At the DFT (LDA) level, TiS3 [P21/m] (+1.5% biaxial strain in the (001) plane) (remark: doubtful: the gap is so narrow that the bands may be inverted) shows an average electron effective mass of 0.87 m_e.
At the GLLB-SC level, ordered Ge0.1875Si0.8125 [Cm] (ε_biax = -0.8% in the (001) plane) shows an average electron effective mass of 0.29 m_e.
At the DFT (r2SCAN) level, Na3SbSeS3 [R3m] (ε_biax = -0.75% in the (0001) plane) shows an average electron effective mass of 0.85 m_e.
At the revPBE level, ordered SnHf0.5Ti0.5O3 [Amm2] shows an average electron effective mass of 1.00 m_e.
According to PBEsol+D3(BJ), ordered MgS0.8Se0.2 [I-4m2] has an average electron effective mass of 0.24 m_e.
According to DFT (PBE), CuY2KS4 [Cmcm] (remark: doubtful: the differences between the cells may be largely numerical noise or rounding) has an average electron effective mass of 0.69 m_e.
According to DFT (PBE), Ag2GaAlS4 [Aem2] has an average electron effective mass of 0.15 m_e.
When Ag2O (Pn-3m) is measured, the electron mass is 0.7 m_e. According to DFT (r2SCAN), cuprite-structure Ag2O (remark: doubtful: the gap is so narrow that the bands may be inverted) has an average electron effective mass of 0.52 m_e.
At the DFT (PBEsol) level, LuCs3Br6 [Fm-3m] (at a pressure of 1 GPa) shows an average electron effective mass of 0.36 m_e.
At the DFT (PBEsol) level, TaScBa2O6 [Pmm2] (ε_biax = -3% in the (010) plane) (remark: doubtful) shows an average electron effective mass of 0.40 m_e.
According to TPSS, Na2PtO2 [Immm] (-1.2% biaxial strain in the (001) plane) has an average electron effective mass of 0.87 m_e.
At the DFT (PBEsol) level, ZrSiC2 [P3m1] (remark: doubtful) shows an average electron effective mass of 0.64 m_e.